We ran HSE06+D3 on tetragonal bismuth zinc titanate (Bi$_2$ZnTiO$_6$) (P4mm, tetragonal) and found that its formation energy per atom is -1.81 eV/atom.